We ran r²SCAN+rVV10 on a random alloy of InP0.889As0.111 (F-43m) and found that its mean separation between nearest-neighbor indium and phosphorus atoms is 2.55 Å and its mean separation between nearest-neighbor indium and arsenic atoms is 2.61 Å.
We ran r2SCAN on a randomly substituted solid solution of InₓV₁₋ₓN (x = 0.938) (P6₃mc) and found that its mean separation between nearest-neighbor indium and nitrogen atoms is 2.17 Å and its mean separation between nearest-neighbor vanadium and nitrogen atoms is 1.97 Å.
When a randomly substituted solid solution of ScₓHf₁₋ₓAl₃ (x = 0.75) (Pm-3m) is calculated with r2SCAN, the mean separation between nearest-neighbor scandium and aluminum atoms is 2.88 Å and the mean separation between nearest-neighbor hafnium and aluminum atoms is 2.88 Å.
When a randomly substituted solid solution of (ScₓIn₁₋ₓ)₂Ge₂O₇ (x = 0.25) (C2/m) is calculated with r2SCAN, the mean separation between nearest-neighbor scandium and oxygen atoms is 2.13 Å and the mean separation between nearest-neighbor indium and oxygen atoms is 2.18 Å.
We ran r2SCAN on a random alloy of Cu2Zn0.5Mg0.5SiS4 (Pmn21) and found that its mean separation between nearest-neighbor zinc and sulfur atoms is 2.36 Å and its mean separation between nearest-neighbor magnesium and sulfur atoms is 2.45 Å.
When a randomly substituted solid solution of Cu₂Cd₀.₂₅Mn₀.₇₅GeS₄ (Pmn2₁) is calculated with r2SCAN, the mean separation between nearest-neighbor cadmium and sulfur atoms is 2.53 Å and the mean separation between nearest-neighbor manganese and sulfur atoms is 2.42 Å.
We ran r2SCAN on a randomly substituted solid solution of HfₓSc₁₋ₓGe₂ (x = 0.5) (Cmcm) and found that its mean separation between nearest-neighbor hafnium and germanium atoms is 2.89 Å and its mean separation between nearest-neighbor scandium and germanium atoms is 2.89 Å.
We ran r²SCAN+U on a randomly substituted solid solution of ZnₓMn₁₋ₓV₂O₄ (x = 0.5) (I4₁/a) and found that its mean separation between nearest-neighbor zinc and oxygen atoms is 1.97 Å and its mean separation between nearest-neighbor manganese and oxygen atoms is 2.03 Å.